First-principles data

* orthorhombic In2N3Y [Pmn21]: DFT-r2SCAN crystal density 6.50 g/cm³, formation energy with respect to competing phases 35 meV per atom, E_coh per atom 4.57 eV/atom, D(EF) 0.01 per eV per atom
* tetragonal B2C4Sr5 [P4/m]: r2SCAN+rVV10 crystal density 3.75 g/cm³, formation energy with respect to competing phases 216 meV per atom, E_coh per atom 4.85 eV/atom, D(EF) 0.27 per eV per atom
* monoclinic CuOSi [C2], spin polarisation off: DFT-r2SCAN crystal density 4.32 g/cm³, E_coh per atom 5.27 eV/atom, D(EF) 0.113 per eV per atom
* cubic Ni6O8Ti [Fm-3m]: r2SCAN+U crystal density 5.97 g/cm³
* monoclinic Cd5F5H6O7Tl [Pm]: r2SCAN+rVV10 crystal density 5.97 g/cm³, formation energy with respect to competing phases 26 meV per atom, E_coh per atom 3.54 eV/atom
* orthorhombic ordered Ga0.2Al0.8N [Pmmm]: DFT-r2SCAN crystal density 3.81 g/cm³, formation energy with respect to competing phases 311 meV per atom, E_coh per atom 5.24 eV/atom, D(EF) 0.06 per eV per atom
* trigonal CdSe [P3221]: r2SCAN+rVV10 crystal density 6.58 g/cm³, E_coh per atom 2.68 eV/atom [measured: CdSe (P63mc): cohesive energy 484 kJ/mol, or 2.51 eV per atom (heats of formation); CdSe (wurtzite, P63mc): density 5.63 g/cm³]
* Sr12Co5FeGa6As6O18 [C222]: DFT-r2SCAN crystal density 5.87 g/cm³, E_coh per atom 4.87 eV/atom, D(EF) 0.117 per eV per atom
* GaNbMoO7 [P-1]: r2SCAN+rVV10 crystal density 5.54 g/cm³, formation energy with respect to competing phases 32 meV per atom, E_coh per atom 5.96 eV/atom
* monoclinic AlGaS3 [C2/m], spin polarisation off: r2SCAN+rVV10 crystal density 3.41 g/cm³, E_coh per atom 4.16 eV/atom
* rhombohedral Al4C5Si2 [R-3m]: r2SCAN+rVV10 crystal density 3.12 g/cm³, E_coh per atom 5.78 eV/atom
* orthorhombic ordered NiSb0.5P0.5 [Pmma]: r2SCAN+rVV10 crystal density 7.72 g/cm³, formation energy with respect to competing phases 78 meV per atom, E_coh per atom 4.37 eV/atom, D(EF) 0.43 per eV per atom
* orthorhombic LaN3Sc2 [Imm2]: DFT-r2SCAN crystal density 5.30 g/cm³, formation energy with respect to competing phases 114 meV per atom, E_coh per atom 6.24 eV/atom
* monoclinic BaCs2Se5Ti [P21]: rev-vdW-DF2 crystal density 4.95 g/cm³, formation energy with respect to competing phases 8 meV per atom
* monoclinic O24Si5V12 [C2]: r2SCAN+U crystal density 4.50 g/cm³, formation energy with respect to competing phases 63 meV per atom
* B33 TiNi [Cmcm]: DFT-r2SCAN crystal density 6.55 g/cm³, D(EF) 0.382 per eV per atom [measured: TiNi (austenite, Pm-3m): density 6.45 g/cm³ (typical value for wire)]
* triclinic IrO5Y2 [P-1]: DFT-r2SCAN crystal density 7.18 g/cm³, formation energy with respect to competing phases 128 meV per atom, E_coh per atom 6.36 eV/atom
* orthorhombic Fe3Mn4S7 [Pmmn]: DFT-PBEsol crystal density 4.30 g/cm³, formation energy with respect to competing phases 60 meV per atom, D(EF) 0.69 per eV per atom
* La2HfO4 [Pbam]: DFT-r2SCAN crystal density 8.24 g/cm³, formation energy with respect to competing phases 120 meV per atom, E_coh per atom 7.02 eV/atom, D(EF) 0.03 per eV per atom
* NbCuAu3As3 [P3]: r2SCAN+rVV10 crystal density 10.99 g/cm³, formation energy with respect to competing phases 261 meV per atom, E_coh per atom 3.94 eV/atom, D(EF) 0.35 per eV per atom
* Sr3PbSe4 [I4/mmm]: r2SCAN+rVV10 crystal density 5.42 g/cm³, formation energy with respect to competing phases 3 meV per atom, E_coh per atom 4.43 eV/atom
* cubic NiO6W2 [Fm-3m]: r2SCAN+U crystal density 7.72 g/cm³, formation energy with respect to competing phases 293 meV per atom, D(EF) 0.17 per eV per atom
* orthorhombic Bi2Se3 [Pnma]: r2SCAN+rVV10 crystal density 7.65 g/cm³, formation energy with respect to competing phases 11 meV per atom, E_coh per atom 3.07 eV/atom [measured: Bi2Se3 (R-3m): density 7.51 g/cm³ (298 K), cohesive energy 2.62 eV per atom (heats of formation)]
* orthorhombic Ba3MgO4 [Pmmm]: DFT-r2SCAN crystal density 5.59 g/cm³, formation energy with respect to competing phases 144 meV per atom, E_coh per atom 5.07 eV/atom